Zr6PS9Te2, two-dimensional structure, two solute atoms far from each other
functional: HSE06
E_vac − E_VBM: 6.23 eV

ScPt2In(110) surface (P4/mmm), 21.9-Å-thick slab
functional: SCAN+rVV10
WF: 4.44 eV

cubic Mg2Si, Se at the Mg position, 1 in every 16 substituted
functional: PBEsol
unit-cell parameter a: 6.344 Å
average of the 4 shortest interatomic distances from the doping site: 2.702 Å
change in cell volume per atom: 1.072 %

Tl2CrFeF6 (I4/mmm)
functional: r2SCAN
maximum local spin moment: 3.755 Bohr magnetons

YScAgCu(110) surface (F-43m), 4.8-Å-thick slab
functional: r2SCAN
average DOS within approximately ±0.2 eV of the Fermi level: 0.964 states/eV per atom

MnCr2TaO8(010) surface (Cmmm), 9.6-Å-thick slab
functional: LDA
remark: not the ground state
WF: 6.13 eV

InAlAsSb (Pmmn), neutral In antisite on the As site, supercell of 32 atoms
functional: HSE06
average DOS within approximately ±0.4 eV of the Fermi level: 0.322 states/eV per atom

CaH4O2Br2 (C2/m)
functional: MN15-L
onset of the high-absorption region (α ≥ 10/μm): 5.309 eV
optical reflectance for 589 nm light: 5.972 %
n at 589 nm: 1.647
k at 589 nm: 0.000
n at 193 nm: 2.123
k at 193 nm: 0.328

MoW5Al8 (Cmmm)
functional: MS-PBEl
remark: doubtful: it includes the strain energy of another functional's geometry
excess enthalpy over a mechanical mixture of I4/mmm W3Al4 and I4/mmm Mo3Al4: -5.723 meV per atom

ZrNb3Al2C2(11-20) surface (P3m1), 7.8-Å-thick slab
functional: r2SCAN
average DOS within approximately ±0.2 eV of the Fermi level: 0.536 states/eV per atom

SrVZnF6(11-20) surface (P312), 5.4-Å-thick slab
functional: HSE06
magnetization M: 0.33 μB/atom

Ba2PtCuZn6 (R-3m)
functional: PBEsol
bulk modulus B: 64 GPa

Ti2NbSi6(001) surface (C222), 19.7-Å-thick slab
functional: LDA
WF: 4.04 eV

TaCoNiAl(110) surface (F-43m), 4.2-Å-thick slab
functional: r2SCAN
average DOS within approximately ±0.2 eV of the Fermi level: 1.112 states/eV per atom

Ge2Si13As (P1), dopant pair: middle
functional: HSE06
calculated max. energy gap near E_F: 0.711 eV
calculated HOMO-LUMO energy gap ΔE_HL: 0.000 eV

CuPN2 (I-42d), Co at the P position, 1 in every 8 substituted
functional: PBEsol
substitution energy: 2.69 eV